Task: estimate the HSE06 hybrid DFT result for KRuO3 [No. 14].
Answer: volume 20.2 Å³/atom

Task: estimate the DFT (PBEsol) result for ZrCoGa2 [No. 63].
Answer: volume 14.9 Å³/atom